DFT results

- B in place of Si at the MoSi2(110) (tetragonal) / TiN(111) (N-terminated) coincidence interface, areal solute density 1/0.71 nm⁻², commensurate 4:9 surface cells, θ = 0.1°, ε(TiN) = 0.9%, 0.6%: r²SCAN (remark: this method missed its lab check; an idealized interface, with no sites tried inside the TiN; the fracture surfaces are metastable) Rice-Wang change in the work of separation per solute atom (negative if embrittling) (solute on the TiN fracture surface) -1.16 eV, change in the work of separation per area (solute on the TiN fracture surface) -0.26 J/m²
- Y at the Σ19 (116)[1-10] symmetric tilt grain boundary in bcc Mo, 0.61 nm² per solute atom: GGA-PBEsol (remark: only its sign in r2SCAN was checked against measurements) Rice-Wang change in the work of separation per solute atom (negative if embrittling) (solute at its most stable site on either fracture surface) -0.87 eV
- ruthenium substituted for silicon at the (114)[1-10] symmetrical tilt grain boundary in C11b-structured MoSi2, 0.81 nm² per solute atom: RPBE (remark: not checked against measurements; the fracture surfaces are metastable) Rice-Wang change in the work of separation per solute atom (negative if embrittling) (solute at its most stable site on either fracture surface) 1.22 eV
- interfacial Cu in the Ir(111)/SiO2(0001) coincidence interface (crystalline SiO2, α-quartz structure, O-terminated), areal solute density 1/0.83 nm⁻², commensurate 13:4 surface cells, θ = 13.9°, ε(SiO2) = -0.4%, -0.4%: RPBE (remark: the same calculation in r2SCAN missed its lab check; an idealized interface, with no sites tried inside the SiO2; the partner has distorted; may depend strongly on the coverage; the fracture surfaces are metastable; the bare oxygen-rich face may have a lower form) Rice-Wang change in the work of separation per solute atom (negative if embrittling) (solute on the Ir fracture surface) 0.31 eV
- substitutional Ti on Rh sites at the RhAl(110)/O-terminated α-quartz SiO2(0001) coincidence interface, areal solute density 1/1.25 nm⁻², commensurate 10:6 surface cells, θ = 0°, ε(SiO2) = 0.9%, -1.1%: GGA-PBEsol (remark: the same calculation in r2SCAN missed its lab check; an idealized interface, with no sites tried inside the SiO2; the partner has distorted; the conductor would break within itself first; the fracture surfaces are metastable; the bare oxygen-rich face may have a lower form) Rice-Wang change in the work of separation per solute atom (negative if embrittling) (solute on the RhAl fracture surface) 1.09 eV
- W substituting for Al at the coincidence interface of Al3Sc(111) with Ta-terminated WC-type TaN(0001), one solute atom per 0.87 nm², matched at 1:4 surface cells, rotated by 0°, TaN strained by -1.6% and -1.6%: GGA-PBEsol (remark: the same calculation in r2SCAN missed its lab check; an idealized interface, with no sites tried inside the TaN; the conductor would break within itself first) Rice-Wang change in the work of separation per solute atom (negative if embrittling) (solute on the Al3Sc fracture surface) 0.10 eV
- Si-doped Σ11 (332)[1-10] symmetric tilt grain boundary in bcc W, 0.94 nm² per solute atom: RPBE (remark: only its sign in r2SCAN was checked against measurements) Rice-Wang change in the work of separation per solute atom (negative if embrittling) (solute at its most stable site on either fracture surface) -1.04 eV
- Mg at a Ni site of the [1-10] Σ9 (221) symmetric tilt grain boundary in NiAl with the CsCl structure, 0.74 nm² per solute atom: r²SCAN (remark: not checked against measurements; the cut leaves faces that lie above the crystal's plain ones) Rice-Wang change in the work of separation per solute atom (negative if embrittling) (solute at its most stable site on either fracture surface) -1.94 eV, change in the work of separation per area (solute at its most stable site on either fracture surface) -0.42 J/m², free-surface segregation energy from a substitutional site in bulk NiAl (negative if bound) (solute at its most stable site on either fracture surface) -2.57 eV
- Ge at the Σ17 (410)[001] symmetric tilt grain boundary in fcc Cu, one solute atom per 0.79 nm²: GGA-PBEsol (remark: only its sign in r2SCAN was checked against measurements) Rice-Wang change in the work of separation per solute atom (negative if embrittling) (solute at its most stable site on either fracture surface) -0.54 eV
- Cr segregant at the N-terminated Cu(111)/TiN(111) coincidence interface, areal solute density 1/0.66 nm⁻², commensurate 4:3 surface cells, θ = 30°, ε(TiN) = -2.4%, -2.4%: GGA-PBEsol (remark: the same calculation in r2SCAN missed its lab check; an idealized interface, with no sites tried inside the TiN; the two sides sheared, so it depends on the coverage) Rice-Wang change in the work of separation per solute atom (negative if embrittling) (solute on the TiN fracture surface) -1.32 eV
- Ir at the coincidence interface between Cu(111) and bcc Ta(110), solute coverage 1 atom per 0.78 nm², 14:10 coincidence cell, 10.2° rotation, Ta strained 3.1% and -2.7%: r²SCAN (remark: this method missed its lab check; an idealized interface, with no sites tried inside the Ta; the conductor would break within itself first) Rice-Wang change in the work of separation per solute atom (negative if embrittling) (solute on the Ta fracture surface) -0.08 eV, change in the work of separation per area (solute on the Ta fracture surface) -0.02 J/m²
- substitutional P on the Ni sublattice at the NiAl(110)/N-terminated wurtzite AlN(000-1) coincidence interface, areal solute density 1/0.93 nm⁻², commensurate 8:11 surface cells, θ = 12.4°, ε(AlN) = 3.7%, -2.7%: GGA-PBEsol (remark: the same calculation in r2SCAN missed its lab check; an idealized interface, with no sites tried inside the AlN; the conductor would break within itself first) Rice-Wang change in the work of separation per solute atom (negative if embrittling) (solute on the NiAl fracture surface) -0.79 eV
- Si in place of Ni at the NiAl(110) / TaN(0001) (WC-type, Ta-terminated) coincidence interface, areal solute density 1/1.51 nm⁻², commensurate 13:20 surface cells, θ = 16.1°, ε(TaN) = 1.5%, -0.6%: RPBE (remark: the same calculation in r2SCAN missed its lab check; an idealized interface, with no sites tried inside the TaN; the conductor would break within itself first) Rice-Wang change in the work of separation per solute atom (negative if embrittling) (solute on the TaN fracture surface) -0.37 eV
- palladium at the coincidence-lattice interface of molybdenum (110) with the tantalum-terminated (0001) face of WC-type TaN, areal solute density 1/1.05 nm⁻², commensurate 15:14 surface cells, θ = 0.4°, ε(TaN) = 1.4%, -0.7%: RPBE (remark: the same calculation in r2SCAN missed its lab check; an idealized interface, with no sites tried inside the TaN) Rice-Wang change in the work of separation per solute atom (negative if embrittling) (solute on the TaN fracture surface) -1.46 eV
- Mg-for-Ti substitution at the (131) twin interface in TiSi2 with the C54 structure, area per solute 0.73 nm², axis convention a < b < c: RPBE (remark: not checked against measurements; may depend strongly on the coverage) Rice-Wang change in the work of separation per solute atom (negative if embrittling) (solute left where the cleavage finds it) -0.55 eV
- P-on-Mo substitution at the tetragonal-MoSi2(110)/Ti(0001) coincidence interface, solute coverage 1 atom per 0.71 nm², 4:9 coincidence cell, 0.1° rotation, Ti strained 2.8% and 2.5%: RPBE (remark: the same calculation in r2SCAN missed its lab check; an idealized interface, with no sites tried inside the Ti; the conductor would break within itself first) Rice-Wang change in the work of separation per solute atom (negative if embrittling) (solute on the MoSi2 fracture surface) 0.48 eV
- Ru segregant at the N-terminated Mo(110)/TiN(111) coincidence interface, areal solute density 1/0.98 nm⁻², commensurate 14:13 surface cells, θ = 0.8°, ε(TiN) = 0.2%, -2.7%: r²SCAN (remark: this method missed its lab check; an idealized interface, with no sites tried inside the TiN; the fracture surfaces are metastable) Rice-Wang change in the work of separation per solute atom (negative if embrittling) (solute on the Mo fracture surface) -0.41 eV, change in the work of separation per area (solute on the Mo fracture surface) -0.07 J/m²
- Ta substituting for Al at the Σ3 (111)[1-10] symmetric tilt grain boundary in IrAl with the CsCl structure, 0.62 nm² per solute atom: GGA-PBEsol (remark: not checked against measurements; the fracture surfaces are metastable) Rice-Wang change in the work of separation per solute atom (negative if embrittling) (solute at its most stable site on either fracture surface) 0.41 eV
- Ru substituting for Cu at the coincidence interface of Al-terminated θ-CuAl2(001) with TiN(001), areal solute density 1/0.72 nm⁻², commensurate 1:4 surface cells, θ = 0°, ε(TiN) = 0.3%, 0.3%: GGA-PBEsol (remark: the same calculation in r2SCAN missed its lab check; an idealized interface, with no sites tried inside the TiN) Rice-Wang change in the work of separation per solute atom (negative if embrittling) (solute on the CuAl2 fracture surface) 0.54 eV
- interfacial Al at coincident Ru(0001)/3C-SiC(111) (Si-terminated), areal solute density 1/0.76 nm⁻², commensurate 4:3 surface cells, θ = 30°, ε(SiC) = 1.4%, 1.4%: GGA-PBEsol (remark: the same calculation in r2SCAN missed its lab check; an idealized interface, with no sites tried inside the SiC; a lower, rearranged form on a fracture surface isn't counted; includes a transfer of charge that parted faces wouldn't have) Rice-Wang change in the work of separation per solute atom (negative if embrittling) (solute on the SiC fracture surface) -0.40 eV
- Ge at the Mo/β-Si3N4 coincidence phase boundary, (110) plane of Mo against (0001) plane of β-Si3N4, areal solute density 1/1.05 nm⁻², commensurate 15:2 surface cells, θ = 19.5°, ε(Si3N4) = 3.6%, 1.5%: GGA-PBEsol (remark: the same calculation in r2SCAN missed its lab check; an idealized interface, with no sites tried inside the Si3N4; the fracture surfaces are metastable; the parted face has a broken bond, near which the guest sits; includes a transfer of charge that parted faces wouldn't have) Rice-Wang change in the work of separation per solute atom (negative if embrittling) (solute on the Si3N4 fracture surface) -0.59 eV
- interstitial N at the coincidence interface of Si-terminated CoSi2(111) with two sheets of graphene, one solute atom in 1.10 nm², cells matched 3:7 at the surfaces, in-plane twist 10.9°, graphene strains 0.1% and 0.1%: RPBE+D4 (remark: the same calculation in r2SCAN missed its lab check; an idealized interface, with no sites tried inside the graphene) Rice-Wang change in the work of separation per solute atom (negative if embrittling) (solute on the CoSi2 fracture surface) -0.01 eV
- hcp Ru (11-21)[1-100] symmetric tilt grain boundary containing Pt, 0.84 nm² per solute atom: r²SCAN (remark: only its sign was checked against measurements; the host has moments that may be an artifact) Rice-Wang change in the work of separation per solute atom (negative if embrittling) (solute at its most stable site on either fracture surface) -0.72 eV, change in the work of separation per area (solute at its most stable site on either fracture surface) -0.14 J/m²
- Y at the coincidence interface of Cu(111) with β-Si3N4(0001), one solute atom per 0.50 nm², matched at 9:1 surface cells, rotated by 0°, Si3N4 strained by -0.3% and -0.3%: GGA-PBEsol (remark: the same calculation in r2SCAN missed its lab check; an idealized interface, with no sites tried inside the Si3N4; the conductor would break within itself first; the fracture surfaces are metastable; includes a transfer of charge that parted faces wouldn't have) Rice-Wang change in the work of separation per solute atom (negative if embrittling) (solute on the Si3N4 fracture surface) -1.49 eV